Calculated properties

Calculations on ZrTaSnSe6 [Cm] with DFT-r2SCAN (remark: doubtful: it includes the strain energy of another functional's geometry) yield an energy of formation of -0.94 eV per atom.